At the PBEsol level, Mo$_2$CrRuN$_4$ (P3m1, #156) shows an atomic volume of 9 Å3/atom.

At the HSE06 level, Fe$_2$CoMn$_3$ (P2/m, #10) (remark: not the ground state; doubtful) shows a theoretical band-gap energy of 0.0 eV.

At the optB88-vdW level, Ni2RuAl4 (R3m) (remark: doubtful: the average over energy may be far from the value at the Fermi level itself, and can even change the other way) shows an average DOS within approximately ±0.2 eV of the Fermi level of 0.682 states/eV per atom.

According to r2SCAN, 6H-SiC (P63mc) (started as P63mc (form 2)) has a formation enthalpy of -0.4 eV atom⁻¹. Measurements on it find a formation enthalpy of -65.2 kJ/mol (6H, 298 K).

According to PET-OMat-S (machine-learned potential), CuMgSe$_2$ (Cmc2$_1$, #36) has an atomic volume of 22 Å3/atom.

At the PET-OMAD-S (machine-learned potential) level, In3B2As5 (Imm2) (+1.5% biaxial strain in the (100) plane) shows an E$_{strain}$ of 4.552 meV atom⁻¹ and a ⟨σ$_∥$⟩ (tension positive) of 2.221 GPa.

According to r2SCAN, ordered Sc$_{0.125}$Al$_{0.75}$Ga$_{0.125}$N (P3m1, #156) (ε_[0001] = +2.4%, uniaxial) has an atomic volume of 11 Å3/atom.

At the LDA level, D03-ordered Fe$_3$Al (ε_[111] = -3.6%, uniaxial) shows a net spin moment of 0.8 Bohr magnetons per atom. Experiment gives unstrained Fe3Al (Fm-3m) a saturation moment per atom of 1.3 μB.

At the r2SCAN level, Au$_3$Ag$_4$ (Immm, #71) (ε_[100] = +0.75%, uniaxial) shows a distance from Ag to its farthest first-shell neighbor of 2.926 Å and a mean lateral strain ε$_{lat}$ of -0.291 %.

According to PBEsol, Sn3Ge4Si3 (Imm2) (remark: doubtful: the gap is so narrow that the bands may be crossed or inverted) has a theoretical min. direct gap of 0.041 eV.

According to r2SCAN, Pu$_4$LaCo$_3$ (I4/mcm, #140) (remark: doubtful) has a C$_{13}$ of 21.23 GPa, a C$_{33}$ of 80.35 GPa, a C$_{44}$ of 4.81 GPa, a max. atomic spin moment m$_s$ of 4.849 μ_B, a Poisson's ratio (Voigt–Reuss–Hill average) of 0.408 and a longitudinal wave velocity of the polycrystalline aggregate of 2.233 km s⁻¹.

According to HSE06, Cs$_2$MnI$_6$ (Fm$\bar{3}$m, #225) has a net spin moment of 0.3 Bohr magnetons per atom.

At the BEEF-vdW level, Cs$_2$BaZn$_2$Te$_4$ (C2/m, #12) (remark: without LO-TO splitting) shows an ω$_{max}$(Γ) of 181 1/cm.

At the SOGGA level, Cd3Zn2Se3Te2 (R3m) (at 4 GPa) shows a theoretical band-gap energy of 0.0 eV.

At the LDA level, LiBi2NbO6 (R3) (R3 order with 50% unlike pairs) shows a theoretical band-gap energy of 2.5 eV.

At the r2SCAN level, ordered Sn$_{0.75}$Ge$_{0.25}$ (I$\bar{4}$2d, #122) shows a formation enthalpy of 0.2 eV atom⁻¹.